Calculated properties

According to r2SCAN+rVV10, non-crystalline Se$_{0.5}$S$_{0.45}$Si$_{0.05}$ (remark: a learned potential made the glass) has a density (d) of 3.131 g/cm³, a Young modulus of 11.1 GPa, a mean coordination number ⟨r⟩ of 2.10, an average nearest-neighbor bond length of 2.220 Å and a ΔE$_f$ of 0.00932 eV per atom.